- monoclinic Rh3Ni2CuAl6 in C2/m, No. 12, (001) slab, 6.2 Å film: PBEsol work function φ 4.90 eV
- hexagonal Bi2Si3O9 in P63/m, No. 176, chromium substitutional on bismuth, 1 in 4: optPBE-vdW substitution energy 0.19 eV